{"compound": "bismuth pyrotitanate (Bi2Ti2O7)", "space_group": "Ima2", "method": "r²SCANh", "remark": "without LO-TO splitting", "highest zone-center phonon [cm-1]": 772}
{"compound": "YFe3", "space_group": "R-3m", "system": "double counting: fixed, bands: r2scan, kelvin: 600, wavelength: 5000", "method": "r²SCAN+DMFT at 600 K with a fixed double counting, paramagnetic, from the conductivity under 0.5 eV", "plasma energy of the conductivity under 0.5 eV by DMFT [eV]": 4.33}
{"compound": "Hf2ZrN4", "space_group": "R-3m", "system": "temperature: 300", "method": "Boltzmann equation in PET-MAD, on a structure that the potential relaxed and DFT didn't", "share of the lattice thermal conductivity that is tunnelling between modes at 300 K by the Boltzmann equation in a learned potential [%]": 14.80, "share of the heat-carrying phonons' scattering that is by four-phonon collisions at 300 K by the Boltzmann equation in a learned potential [%]": 8.8, "free path beyond which half of the heat is carried at 300 K by the Boltzmann equation in a learned potential [nm]": 10.3, "lattice thermal conductivity along a at 300 K by the Boltzmann equation in a learned potential [W/(m K)]": 5.37, "lattice thermal conductivity along b at 300 K by the Boltzmann equation in a learned potential [W/(m K)]": 5.37, "lattice thermal conductivity along c at 300 K by the Boltzmann equation in a learned potential [W/(m K)]": 4.33}
{"compound": "titania (TiO2)", "space_group": "C2", "method": "r²SCAN", "bulk modulus [GPa]": 128, "measured": "TiO2 (rutile, P42/mnm): bulk modulus = 216 GPa (isothermal)"}
{"compound": "Mn2Fe3Ni3", "space_group": "Pmm2", "method": "r²SCAN", "formation energy [eV/atom]": -0.13}
{"compound": "Co2Ti10N5TeI2", "space_group": "P-4m2", "method": "r²SCAN", "volume [Å³/atom]": 17.6}
{"compound": "Mn16Ge3SbTe8", "space_group": "Cm", "method": "r²SCAN", "volume [Å³/atom]": 25.4}
{"compound": "arsenic tritelluride (As2Te3)", "space_group": "P-3m1", "method": "r²SCAN+rVV10", "magnetic moment [μB/atom]": 0.00}
{"compound": "MnCu3(103) surface", "space_group": "P4/mmm", "method": "r²SCAN", "surface energy [J/m2]": 1.75}
{"compound": "Mg3Al2N4", "space_group": "P-3m1", "method": "HSE06, of the electrons alone, at long wavelengths", "birefringence": 0.054, "refractive index": 2.141}
{"compound": "Gd2CuTiO6", "space_group": "P2_1/m", "method": "r²SCAN", "volume [Å³/atom]": 11.6}
{"compound": "BeAl2TiO6", "space_group": "Pnma", "method": "HSE06", "calculated least direct gap [eV]": 5.19}
{"compound": "Cs6Cd6Te11", "space_group": "Pbam", "method": "HSE06", "calculated least direct gap [eV]": 1.97, "calculated band gap with spin-orbit coupling [eV]": 1.87}
{"compound": "BiSnSe3", "space_group": "P2_1/m", "method": "r²SCAN+rVV10", "magnetic moment [μB/atom]": 0.00}
{"compound": "K5MnZrTaO5F6", "space_group": "P4/nmm", "method": "PBEsol+U, of the electrons alone, at long wavelengths", "refractive index": 1.758, "birefringence": 0.208}
{"compound": "Na2Pt3Sb(0001) surface", "space_group": "R-3m", "method": "r²SCAN", "surface energy [J/m2]": 0.71}